DFT results

At the DD-PBE0 level, a +2 charged peroxide defect (self-trapped holes) in melt-quenched amorphous InGaZnO₄ (3 K/ps) (on atoms at most a few Å from an O site at the VB maximum, starting bond distances to Ga/Zn/Zn = 1.80/1.91/1.98 Å) (remark: a learned potential made the glass; not checked against measurements, and a related check on crystals missed; one site in one model) shows a trap depth Ec − Et (2+/0) of 2.28 eV and a trap level Et − Ev (2+/0) of 1.30 eV.